{"formula": "orthorhombic AlGa₄Sb₃Se₃", "sg": "No. 25", "xc": "r²SCAN", "ΔH_f [eV per atom]": -0.41}